When bilayer WSSe with the S–S interface (Se–W–S/S–W–Se) and AbA BcB stacking (biaxial strain of -4%, stacking sequence read from the bottom up, capital letters denote anions) is calculated with optB86b-vdW (remark: not checked against measurements), the computed energy gap is 1.32 eV. When the C_O-Sn_Ga associate in β-Ga2O3 in C2/m (charge +1, on the O site with 3 Ga at 1.84 to 1.94 Å and the Ga site with 6 O at 1.94 to 2.07 Å, atom: Sn with 5 O at 2.05 to 2.20 Å and 1 C at 2.09 Å, part of the defect) is calculated with r2SCAN ΔSCF (remark: such values missed their lab check, which had only other elements), the Sn 3d core-level shift with respect to Sn_Ga in the +1 charge state is -0.53 eV, the Sn 3d BE shift due to initial-state effects, relative to the Sn-on-Ga defect at q = +1 is -0.34 eV and the Sn 3d XPS shift due to final-state effects (referenced to tin substituting for gallium in the +1 charge state) is -0.19 eV.